DFT results

compound; symmetry; system; functional; remark; average electron effective mass [m_e]
K₂Li₂SnTe₄; Fmm2, No. 42; -; MVS; -; 0.47
LiAuH₂; R3̄m, No. 166; -; DFT (r2SCAN); -; 0.11
Na₂CdGeO₄; I4̄, No. 82; -; DFT (PBEsol); -; 0.35
Ta₂RuNiSn₂; I4̄2d, No. 122; -; DFT (PBEsol); -; 0.65
NaHgPS₄; I4̄, No. 82; -; DFT (r2SCAN); -; 0.49
Sr₈Si₃GeO₁₆; P1, No. 1; -; DFT (r2SCAN); -; 0.46
Ba₈ZnHg₃As₂P₆; P1, No. 1; -; DFT (PBEsol); doubtful: the gap is so narrow that the bands may be inverted; 0.13
Hf₂ZrS₃Se₃; P31m, No. 157; 2D sheet, 3 layers; r2SCAN+D3(BJ); -; 0.46
Cu₄Hf₂Se₅S; Pm, No. 6; -; DFT (r2SCAN); doubtful; 0.87
HgSe; Pnma, No. 62; 2D sheet, 1 layer; r2SCAN+D3(BJ); doubtful: it relaxed to a cell whose proportions differ from the given one's by over 8%; 0.34
Ba2MgB2S6; C2/m; -; DFT (PBEsol); -; 0.65
SrSiVBiO₈; P3, No. 143; -; DFT (PBEsol); -; 0.65
Mg₂Pb₃Se₃S₂; Imm2, No. 44; -; DFT (r2SCAN); -; 0.29
ZnAlPS; R3m, No. 160; -; HISS; -; 0.35
CdHg₂SeTe₂; Imm2, No. 44; -; hybrid DFT (HSE06); doubtful: the gap is so narrow that the bands may be inverted; 0.02
Te₅S; P1, No. 1; -; r2SCAN+D3(BJ); -; 0.13
InGaSSe; P3m1, No. 156; -; PBEsol+D3(BJ); -; 0.15
KNa₃O₂; Imma, No. 74; -; r2SCAN+D3(BJ); -; 0.37
HfMo₂O₈; P3̄m1, No. 164; -; hybrid DFT (HSE06); -; 0.87
ilmenite-type NaMnCl₃; -; -; r2SCAN+rVV10; doubtful; 5.18
Cs2Ga2AsPO; Cm; -; DFT (r2SCAN); -; 0.32
Sr₂Mn₂SnO₈; C2/m, No. 12; -; r2SCAN+rVV10; doubtful; 1.82
Zn₄Sn₂SiGeN₈; Pm, No. 6; -; DFT (r2SCAN); -; 0.17
Sr₆Se₂Te₃S; Cm, No. 8; -; DFT (LDA); doubtful; 0.36
BaSr₂Sc₂O₆; I4/mmm, No. 139; -; SCAN+rVV10; -; 1.05
wurtz-stannite Ag₂ZnSiS₄; -; -; DFT (PBEsol); -; 0.19
BaAg₂SiSe₂Te₂; C2, No. 5; -; DFT (LDA); -; 0.17
Li₂PbS₂Se; Cmc2₁, No. 36; -; LAK; -; 0.84
K₂Pb₂AsSb; P3m1, No. 156; -; DFT (r2SCAN); -; 0.30
TlInCdGeSe4; I222; -; rMS-RPBEl; -; 0.42
LiH₃Si₂O₆; Fdd2, No. 43; -; r2SCAN+D3(BJ); -; 0.51
Te₂SeO₇; Pmn2₁, No. 31; 2D sheet, 1 layer; PBEsol+D3; -; 1.74